At the HSE06 level, a defect pair of substitutional zinc on the aluminum site and substitutional gallium on the aluminum site in corundum (alumina) (charge 0, spin 1/2, about C1 symmetry, nucleus: O with 3 Al at 1.88 to 2.02 Å, with the most spin) (remark: HSE06, which gave the structure, may spread the hole too far) shows a site-projected net spin of p character (PAW sphere) of 0.521 electrons.